Calculated properties

Crystal, System, Method, Remark, Initial-state In 1s binding-energy shift (relative to its element's mean in the defect-free film) [eV], Initial-state In 1s binding-energy shift (relative to the same atom without the defect) [eV]
amorphous In-Ga-Zn oxide (In:Ga:Zn = 2:1:1), "In atom (bonded to 4 O and 1 H; to 6 O without the defect; 1.82 Å from the defect) at an O vacancy with one H 3.4 Å away (charge -1; as H on metal; the missing O was bonded to 3 In and 1 Zn; the metals nearest to the vacant site are Ga at 1.6 Å, In at 1.7 Å, In at 2.4 Å, Zn at 3.0 Å and In at 3.6 Å)", DFT (r2SCAN), "not checked against measurements; a learned potential made the glass; metals trap two of the electrons, and in HSE06 such forms are almost never as stable as charge +1; without the cell's charged background, about 0.2 eV higher per unit of positive charge; with the core hole its sign may differ", 0.19, 0.23
"In-Ga-Zn oxide (amorphous, 5:1:3 metal atomic ratio)", "In atom (with a share of the trapped electrons; neighbours O at 2.07, 2.17, 2.21 and 2.23 Å; nearest metal Zn at 3.04 Å; 1.83 Å from the defect) at an O vacancy with one H 3.8 Å away (charge -1; as H on metal; the missing O was bonded to 1 Ga and 2 Zn; the metals nearest to the vacant site are In at 1.6 Å, In at 1.8 Å, Zn at 1.9 Å, Zn at 3.5 Å and In at 3.6 Å)", DFT (r2SCAN), "not checked against measurements; a learned potential made the glass; it may ionize in a larger cell; metals trap two of the electrons, and in HSE06 such forms are almost never as stable as charge +1; without the cell's charged background, about 0.2 eV higher per unit of positive charge; with the core hole its sign may differ", 0.07, -0.24
a-InGaO (In:Ga = 3:1), "In atom (bonded to 5 O; 3.96 Å from the defect) at an O vacancy (charge +2; the missing O was bonded to 3 In and 1 Ga; nearest metals In at 1.9 Å, In at 2.2 Å, Ga at 2.4 Å, In at 2.6 Å and In at 3.3 Å)", DFT (r2SCAN), "not checked against measurements; a learned potential made the glass; without the cell's charged background, about 0.2 eV higher per unit of positive charge; with the core hole its sign may differ", 0.34, 0.12
amorphous In-Ga-Zn oxide (In:Ga:Zn = 3:2:1), "In atom (bonded to 5 O; 3.12 Å from the defect) at interstitial H (charge +1; as a hydroxyl; nearest metals Zn at 2.4 Å, Ga at 2.5 Å, Zn at 2.5 Å, In at 2.9 Å and In at 3.1 Å)", DFT (r2SCAN), "not checked against measurements; a learned potential made the glass; without the cell's charged background, about 0.2 eV higher per unit of positive charge; with the core hole its sign may differ", -0.12, -0.06